DFT results

Formula, Symmetry, System, Theory, Remark, Result
hydroxylated α-cristobalite SiO2(101) with 4.9 single silanols per nm², -, "reaction O-WF5* + NH3 → O-WF4(NH2)* + HF (co-reactant's ligand exchange; following O-H* + WF6 → O-WF5* + HF; the grafted W is bonded to one O of the surface), surface supercell of 1.63 nm²", transition-state theory on ωB97M-V//r2SCAN+rVV10, r2SCAN+rVV10 missed its lab check on barriers; a higher saddle may lie on the way; a lower path may exist; the products lie above the transition state, "log10(rate/s⁻¹) per free site from the gas at 1 Torr, 100 °C -5.7; log10(rate/s⁻¹) per free site from the gas at 1 Torr, 200 °C -4.3; log10(rate/s⁻¹) per free site from the gas at 1 Torr, 300 °C -3.4; log10(rate/s⁻¹) per free site from the gas at 1 Torr, 400 °C -2.7; log k (base 10, s⁻¹) referenced to the adsorbed state, T = 100 °C -3.3; log k (base 10, s⁻¹) referenced to the adsorbed state, T = 200 °C 0.1"
WRh3, P63/mmc, -, RPBE, not checked against measurements, squared Drude plasma frequency (ħω_p)² along a 17.3 eV²; square of the intraband plasma energy along the c axis 21.0 eV²
"4H-SiC(0001), with one H on each top Si atom", -, "Cl atom (in ClMoO2; bonded to Mo) of the adsorbed product of the step Si-H* + MoO2Cl2 → Si-MoO2Cl* + HCl, coverage 1.02 per nm²", r2SCAN ΔSCF on r2SCAN+rVV10 geometries, "its lab check passed, but had no case like this; the product may have lower forms", "Cl 2p3/2 binding energy (referenced to the vacuum level of the adsorbate-free surface, calibrated to one measured line) 204.45 eV"
clean CoSi2(111) surface with Si–Co–Si trilayer termination, -, "surface Co atom (bonded to H and 7 Si; 0.6 Å below the adsorbate-free surface's top heavy atom) beside reacted SiH(NMe2)3 (split into C6H18N3Si (on Co and Si) and H (on Co)), 0.91 nm⁻² coverage", RPBE ΔSCF on r2SCAN+rVV10 geometries, "its lab check passed, but had no case like this; its calibration, in a metal, may not carry over; other products may be lower", "Co 2p3/2 core-level binding energy (CLBE, Fermi-level reference, aligned to one measured peak) 778.60 eV"
prereaction complex for gas-phase formation of Nb(HCOO)F4 and HF from NbF5 and HCOOH by protonolysis, -, total electron spin 0, ωB97M-V//ωB97X-D3(BJ), not checked against measurements, 298 K enthalpy referenced to the isolated reactants -97.9 kJ/mol
bare rutile TiO2(110), -, "reaction Hf(NMe2)4 → Hf(NMe2)3* + NMe2* (dissociative adsorption), surface supercell of 1.15 nm²", rev-vdW-DF2//r2SCAN+rVV10, "not checked against measurements; charge probably enters the slab's conduction band, so it's sensitive to the k-mesh and method; sensitive to the slab's thickness", "energy of adsorption before reaction, with negative values for bound states -2.09 eV"
As_S in free-standing monolayer 1T-SnS2, -, -, HSE06 hybrid DFT, a further charge may be stable, upper limit of the stable charge-state range 1 e; lowest stable charge state -1 e
adsorbed HN(CH3)2 on Mo(110), -, -, RPBE//rev-vdW-DF2, the same calculation in rev-vdW-DF2 missed its lab check on binding energies, "G_ads (harmonic), 10 Pa, 200 °C 0.80 eV; G_ads (harmonic), 10 Pa, 300 °C 1.05 eV; G_ads (harmonic), 10 Pa, 400 °C 1.30 eV"